Computed values

gas-phase dissociative ionization e⁻ + EtCHO → CH2CHO + CH3⁺ + 2 e⁻, parent molecule: propanal
functional: CCSD(T)//ωB97X-D3(BJ)
thermochemical threshold E_th(0 K): 13.34 eV

NbO2 (I4_1/a, No. 88)
functional: rev-vdW-DF2
d_min(Nb-Nb): 2.721 Å
d_min(Nb-O): 1.933 Å
d_min(O-O): 2.695 Å